First-principles data

## BiTeI, sheet, +2% biaxial strain in its plane
PBE+rVV10L results
remark: doubtful
CBM depth below vacuum: 4.64 eV

## NiClI, two-dimensional (2D) nanosheet, under an in-plane biaxial strain of -1%
vdW-DF2 results
remark: doubtful
CBM depth below vacuum: 6.14 eV

## VReS2Se2, two-dimensional (2D) nanosheet, in the unit cell of MoReS2Se2
GGA-PBEsol results
remark: doubtful
CBM depth below vacuum: 4.65 eV

## AlCl3 (aluminium trichloride), two-dimensional (2D) nanosheet, under an in-plane biaxial strain of +1%
GGA-PBEsol results
CBM depth below vacuum: 2.45 eV

## Bi2AlSbTe6, two-dimensional (2D) nanosheet
PW91 results
remark: doubtful
CBM depth below vacuum: 4.20 eV

## PbTiCl3I3, two-dimensional (2D) nanosheet
HSEsol results
CBM depth below vacuum: 4.79 eV

## WS2, sheet
RPBE results
CBM depth below vacuum: 3.86 eV

## CdI2, sheet
HSE06@PBE results
CBM depth below vacuum: 3.65 eV

## GeSSe, sheet
GGA-PBE results
remark: doubtful
CBM depth below vacuum: 5.54 eV

## NiV2O6 (nickel(II) metavanadate), two-dimensional (2D) nanosheet, under an in-plane biaxial strain of +1.5%
GGA-PBEsol results
CBM depth below vacuum: 5.33 eV

## WCrO6, two-dimensional (2D) nanosheet, in the unit cell of WMoO6
PBE+U results
remark: doubtful
CBM depth below vacuum: 8.09 eV

## BiSb5Se9, two-dimensional (2D) nanosheet, uniaxial strain εyy = +0.8%, y in-plane and ⊥ shortest lattice vector
LAK results
CBM depth below vacuum: 4.55 eV

## GeSb2Te4 (GST-124), two-dimensional (2D) nanosheet
PBE+D2 results
remark: doubtful
CBM depth below vacuum: 4.17 eV

## BN (boron nitride), two-dimensional (2D) nanosheet, under an in-plane biaxial strain of +0.8%
HSE results
CBM depth below vacuum: 0.96 eV

## Zr2SSe2Te, two-dimensional (2D) nanosheet, under an in-plane biaxial strain of +2%
r²SCAN results
CBM depth below vacuum: 5.11 eV

## WSeTe, two-dimensional (2D) nanosheet, under an in-plane biaxial strain of +4.8%
HSE06@PBE results
remark: doubtful
CBM depth below vacuum: 4.33 eV

## MnI2 (manganous iodide), two-dimensional (2D) nanosheet
HSE results
CBM depth below vacuum: 3.14 eV

## Sn2SSe, two-dimensional (2D) nanosheet, uniaxially strained by -1.2% along a shortest lattice vector
HSE06@PBE results
CBM depth below vacuum: 3.26 eV

## MoWSe4, two-dimensional (2D) nanosheet
WC results
CBM depth below vacuum: 5.09 eV

## CdBi2Se4, sheet
r²SCAN results
CBM depth below vacuum: 4.93 eV

## Sb2SeTe2, sheet, +4.8% biaxial strain in its plane
PW91 results
CBM depth below vacuum: 5.16 eV

## Sn2ZrPtS4Se4, sheet, +3% uniaxial strain in its plane, at right angles to a shortest lattice vector
optB86b-vdW results
CBM depth below vacuum: 5.51 eV

## PbSe, sheet
HSE results
CBM depth below vacuum: 2.98 eV

## SbInSe2Te, two-dimensional (2D) nanosheet
GGA-PBEsol results
remark: doubtful
CBM depth below vacuum: 4.98 eV

## InGaSe2, two-dimensional (2D) nanosheet, under an in-plane biaxial strain of +4.8%
GGA-PBEsol results
CBM depth below vacuum: 4.96 eV

## Bi2Te3, sheet
GGA-PBE results
CBM depth below vacuum: 4.52 eV

## ZrS2, sheet, on the lattice of SnS2
r²SCAN results
CBM depth below vacuum: 5.26 eV

## GaSe (gallium monoselenide), two-dimensional (2D) nanosheet, uniaxially strained by +1% along a shortest lattice vector
HSE06@PBE results
CBM depth below vacuum: 3.77 eV

## WMoTe4, sheet
GGA-PBE results
CBM depth below vacuum: 3.70 eV

## Nb2MoS4Se2, two-dimensional (2D) nanosheet
GGA-PBE results
remark: doubtful
CBM depth below vacuum: 5.71 eV

## Sb2S3 (diantimony trisulfide), two-dimensional (2D) nanosheet, uniaxially strained by +4.8% along a shortest lattice vector
MS2 results
CBM depth below vacuum: 5.40 eV

## Cu2MnBr6, sheet, +1.5% biaxial strain in its plane
GGA-PBE results
CBM depth below vacuum: 5.97 eV